First-principles data

When Y2IrSi2(010) (#12) (6.3 Å thick film) is calculated with DFT (r2SCAN), the mean distance to the nearest neighbour is 2.606 Å, the distance between the film's outermost nuclei is 4.317 Å and the shortest distance between two atoms is 2.281 Å. When Si substituting for Ga (site 5 of 5) in ScGa5Al2N8 (Cm) (1 in 10) is calculated with hybrid DFT (HSE06), the substitution energy is 1.03 eV.